## CdPbSSe in R3m
PBE results
conduction-band effective mass: 0.21 m_e

## MgCd3ZnTe5 in Cm, -2% biaxial strain in the (001) plane
r2SCAN results
conduction-band effective mass: 0.12 m_e